Calculated properties

CsUTe6 (Pnma) was studied in r2SCAN+rVV10, where its formation energy equals -0.71 eV per atom.
Within r2SCAN, TaNb3Ru6 (P21/m) is found to have a formation energy of -0.26 eV per atom.
NbCoNiIn (F-43m) was studied in r2SCAN, where its formation energy equals -0.14 eV per atom.
Cr2Ir3B5 (Imm2) was studied in r2SCAN, where its formation energy equals -0.28 eV per atom.
Within r2SCAN, CuPO3 (R-3) is found to have a formation energy of -1.70 eV per atom.
Sr2Pt3AlSi4 (P-4m2) was studied in r2SCAN, where its formation energy equals -0.87 eV per atom.
DyNi4As2 (P42/mnm) was studied in r2SCAN, where its formation energy equals -0.66 eV per atom.
CsTlCl4 (P21/c) was studied in r2SCAN+rVV10, where its formation energy equals -1.44 eV per atom.
Within r2SCAN, NbNi2 (I4/mmm) is found to have a formation energy of -0.23 eV per atom.
Within r2SCAN, Sr2MgZn2 (Immm) is found to have a formation energy of -0.17 eV per atom.
Ba3MgPu2O9 (P-3m1) was studied in r2SCAN, where its formation energy equals -3.13 eV per atom.
Within r2SCAN, Ac(CN2)Br (P21/m) is found to have a formation energy of -1.37 eV per atom.
Ag3Br2Cl2 (P-1) was studied in r2SCAN+rVV10, where its formation energy equals -0.53 eV per atom.
Within r2SCAN+rVV10, Y8ZnAs3Te4 (R-3m) is found to have a formation energy of -1.56 eV per atom.
V5Ir (Cmmm) was studied in r2SCAN, where its formation energy equals -0.35 eV per atom.
Within r2SCAN, Pd12ZnAl3 (P4/mmm) is found to have a formation energy of -0.53 eV per atom.